Within HSE06+D3, a 2D form of LaFI2 (P6_3/mmc, no. 194) (4L) is found to have an electron affinity of 3.36 eV.